DFT results

| Compound | Case | Method | ⟨d(Al-Al)⟩ to the surface before the kick [Å] | pre-kick mean Al-O bond length to the surface [Å] | net Bader charge of the kicked aluminum atom prior to recoil [e] | Mean Bader charge ⟨q_Al⟩ of its bonding partners before the recoil [e] | Mean Bader charge ⟨q_O⟩ of its bonding partners before the recoil [e] |
|---|---|---|---|---|---|---|---|
| initially clean Al(111) with 7.3 O atoms added per nm² | recoil ejection of Al from the surface, kick along the outward normal to the Al atom, which has 8 Al-Al and 2 Al-O bonds to the surface and lies 0.70 Å below the highest atom, 0.83 nm² cell at 0 K | r2SCAN meta-GGA | 2.86 | 1.82 | 1.40 | 0.51 | -1.73 |